Computed values

Compound, Symmetry, Case, Method, Result, lab value
Pb₄SSeTe₂, "Pmmm, #47", -, PBE, mass density 7.686 g cm⁻³; nearest-neighbor distance averaged over all atoms 3.162 Å, -
ZrSnO₄, "P4̄m2, #115", -, PBEsol, mass density 6.672 g cm⁻³; nearest-neighbor distance averaged over all atoms 2.047 Å; unit-cell edge length a 3.577 Å; lattice constant c 5.329 Å; average Sn-site bond length (8 nearest neighbors) 2.251 Å, -
Al4P2AsSb, Cm, -, PBEsol, mass density 3.311 g cm⁻³; nearest-neighbor distance averaged over all atoms 2.414 Å; unit-cell edge length a 13.32 Å; cell parameter along the b axis 4.023 Å; lattice constant c 6.968 Å; β (conventional cell) 100.1 deg, -
Rb₄TiSe₄, "P4̄3m, #215", -, PBEsol, mass density 3.683 g cm⁻³; nearest-neighbor distance averaged over all atoms 2.846 Å; unit-cell edge length a 6.827 Å; average Rb-site bond length (10 nearest neighbors) 3.675 Å, -
Ba₂PbTiO₆, "P4/mmm, #123", -, PBE, mass density 7.025 g cm⁻³; nearest-neighbor distance averaged over all atoms 2.207 Å; unit-cell edge length a 4.206 Å; lattice constant c 8.362 Å; average Ti-site bond length (6 nearest neighbors) 2.045 Å, -
CoPt2Si6, I4/mmm, -, PBEsol, mass density 7.768 g cm⁻³; nearest-neighbor distance averaged over all atoms 2.395 Å; unit-cell edge length a 3.883 Å; lattice constant c 17.51 Å; average Pt-site bond length (8 nearest neighbors) 2.482 Å, -
rhombohedral AlF₃, -, -, PBE, mass density 3.003 g cm⁻³; nearest-neighbor distance averaged over all atoms 1.823 Å; unit-cell edge length a 5.050 Å; lattice constant c 12.61 Å; average Al-site bond length (6 nearest neighbors) 1.823 Å, "density 3.1 g/cm³ (trigonal), a = 4.93 Å"
Sc₂InN₃, "P3̄m1, #164", -, PBE, mass density 5.674 g cm⁻³; nearest-neighbor distance averaged over all atoms 2.273 Å, -
TiTaNb₂Rh₄, "Amm2, #38", -, PBEsol, mass density 11.29 g cm⁻³; nearest-neighbor distance averaged over all atoms 2.634 Å; unit-cell edge length a 4.233 Å; cell parameter along the b axis 7.068 Å; lattice constant c 8.125 Å; avg. 1NN shell distance (Rh site) 2.875 Å, -
Co, Fm-3m, -2.4% biaxial strain in the (001) plane, PBE, mass density 9.100 g cm⁻³; nearest-neighbor distance averaged over all atoms 2.435 Å; shortest bond length from Co to its first coordination sphere 2.435 Å; maximum first-shell bond length around cobalt 2.501 Å; (001) out-of-plane strain 2.800 %, "unstrained Co (fcc, Fm-3m): density 8.8 g/cm³ (298 K)"
CoNiSi, Amm2, -, PBEsol, mass density 7.404 g cm⁻³; nearest-neighbor distance averaged over all atoms 2.261 Å; unit-cell edge length a 3.267 Å; cell parameter along the b axis 10.13 Å; lattice constant c 5.926 Å; avg. 1NN shell distance (Co site) 2.460 Å, -
zinc-blende AlN, -, +1.6% (110) biaxial strain, PBE, mass density 3.115 g cm⁻³; nearest-neighbor distance averaged over all atoms 1.914 Å; shortest bond length from N to its first coordination sphere 1.914 Å; maximum first-shell bond length around nitrogen 1.929 Å; (110) out-of-plane strain -0.690 %, unstrained AlN (P63mc): density 3.2 g/cm³ (theoretical density)